First-principles data

| Crystal | Case | Method | Remark | Ideal coercive field from the steepest point of the switching energy profile, forward [MV/cm] | Ec (intrinsic, max. path slope, backward) [MV/cm] |
|---|---|---|---|---|---|
| polar orthorhombic HfO2 doped with 3.12% Sr (cation-site basis) with both compensating (1.56%) and uncompensated (1.56%) vacancies on the O sites | zero pressure, single Hf31SrO62 SQS realization, uniform (no nucleation or domain walls) switching through the tetragonal phase | DFT-PBEsol | the same calculation in r2SCAN+rVV10 missed its lab check; the tetragonal structure is distorted; real films switch at far lower fields | 16.2 | 12.5 |
| wurtzite Al0.75Sc0.25N doped with O (6.25% of anion sites), charge-compensated by cation vacancies (2.08% of cation sites) | (0001) film, -2% biaxial strain, Al35Sc12N45O3 SQS cell, homogeneous polarization switching via the h-BN-like structure | r2SCAN+rVV10 | this method missed its lab check; real films switch at far lower fields | 35.8 | 35.3 |